Calculated properties

Ba2FeUO6 [No. 139] was studied in r2SCAN+U, where its computed bandgap equals 0.49 eV. Within an independent-particle absorption spectrum (PBE, shifted to HSE06's gap), SmHoIn2O6 [No. 38] (gap: HSE06, wavelength: 589, thickness: 500) is found to have a V-number of 37.1. CeNb3O9 [No. 46] was studied in DFT-r2SCAN, where its maximum local moment m_max equals 0.83 Bohr magnetons, its magnetisation μ0M equals 0.00 T, its magnitude of the spin polarisation of the Fermi-level density of states equals 0.0 % and its energy by which FM order is favored over the best competing order equals -6 meV per magnetic atom. Within r2SCAN+rVV10 with independent particles and HSE06's gap, at long wavelengths, Ga2SeS2 [No. 44] (gap: HSE06, wavelength: 589, thickness: 500) is found to have a static refractive index in the independent-particle approximation of 2.46 and a Δn(ω→0) in the IPA of 0.101. Within DFT-r2SCAN, ordered Rb0.4Na0.6N3 [No. 2] is found to have a computed smallest direct gap of 4.78 eV. Fe4BN4 [I-4] was studied in DFT-r2SCAN, where its calculated density equals 5.47 g/cm^3, its energy above the convex hull of competing phases equals 259 meV per atom, its cohesive energy per atom equals 5.03 eV atom⁻¹ and its density of states at the Fermi level equals 0.21 per eV per atom. Within DFT-r2SCAN, LiNiO2 [No. 141] (remark: the magnetic order is undecided) is found to have a maximum local moment m_max of 0.84 Bohr magnetons, a magnetisation μ0M of 0.35 T, a magnitude of the spin polarisation of the Fermi-level density of states of 100 % and an energy by which FM order is favored over the best competing order of 0.0 meV per magnetic atom. CsNO2 [P3121] was studied in r2SCAN+rVV10, where its energy above the convex hull of competing phases equals 0 meV per atom. Within DFT-r2SCAN, MoCoB [No. 62] is found to have a calculated density of 9.11 g/cm^3, an energy above the convex hull of competing phases of 5 meV per atom, a cohesive energy per atom of 5.90 eV atom⁻¹ and a density of states at the Fermi level of 0.26 per eV per atom. tetragonal CsAuI3 [I4/mmm] was studied in DFT-PBE, where its calculated density equals 5.27 g/cm^3, its energy above the convex hull of competing phases equals -36 meV per atom and its cohesive energy per atom equals 2.27 eV atom⁻¹. Within r2SCAN+rVV10, Li8PtO6 [No. 148] is found to have a calculated density of 4.63 g/cm^3, an energy above the convex hull of competing phases of -7 meV per atom and a cohesive energy per atom of 4.23 eV atom⁻¹. K2MoF6 [I4/mmm] was studied in DFT-r2SCAN, where its atomic volume equals 16.2 Å3/atom.